At the HSE06 (relaxed in HSE06) level, molecular O2 at an interstitial site in a-InGaZnO4 generated with a cooling rate of 3 K/ps (site bordering a void, geometry at charge 0: spin-triplet O2, both O atoms without metal bonds) (remark: a learned potential made the glass; not checked against measurements, and a related check on crystals missed; one site in one model) shows a charge-state transition level (0/2-) under the CBM of 0.58 eV, a charge-state transition level (0/-) under the CBM of 0.74 eV and a charge-state transition level (-/2-) under the CBM of 0.41 eV.